{"compound": "Mn3Cu3Se8", "space_group": "R-3m", "system": "neutral copper vacancy (4-fold site), calculated in a cell of 28 atoms", "method": "HSE06", "net spin moment of the cell [μB]": 15.02, "largest spin moment on one atom [μB]": 3.926}
{"compound": "Na2HgBr4", "space_group": "Cmmm", "system": "neutral sodium vacancy, calculated in a cell of 28 atoms", "method": "PBEsol", "remark": "doubtful: the moment doesn't fit the electron count, so bands are partly filled on this k-mesh", "net spin moment of the cell [μB]": 0.855, "largest spin moment on one atom [μB]": 0.078}
{"compound": "Ra2ZrO4", "space_group": "I4/mmm", "system": "neutral zirconium vacancy, calculated in a cell of 35 atoms", "method": "mBEEF", "net spin moment of the cell [μB]": 3.999, "largest spin moment on one atom [μB]": 0.694}
{"compound": "CaCuPtO4", "space_group": "Imma", "system": "Ag substituting for Cu, 1 in 4", "method": "WC", "remark": "doubtful: the moment doesn't fit the electron count, so bands are partly filled on this k-mesh", "net spin moment of the cell [μB]": 2.995, "largest spin moment on one atom [μB]": 0.517}
{"compound": "Sc2Ir3Rh3B4", "space_group": "P2/m", "system": "ruthenium substituting for iridium (site 1 of 2), 1 out of 6", "method": "PBEsol", "remark": "doubtful", "net spin moment of the cell [μB]": 0.727}
{"compound": "AgRhF4", "space_group": "Cmmm", "system": "Pd substituting for Rh, 12.5% Pd", "method": "rVV10", "net spin moment of the cell [μB]": 0.957, "largest spin moment on one atom [μB]": 0.622}
{"compound": "Li2O", "space_group": "Fm-3m", "system": "manganese substituting for lithium, 1 out of 32", "method": "r2SCAN", "remark": "doubtful", "net spin moment of the cell [μB]": 4}
{"compound": "2H-MoS2", "space_group": "P63/mmc", "system": "Cu substituting for Mo, 12.5% Cu", "method": "r2SCAN-L", "remark": "doubtful", "net spin moment of the cell [μB]": 0.250, "largest spin moment on one atom [μB]": 0.057}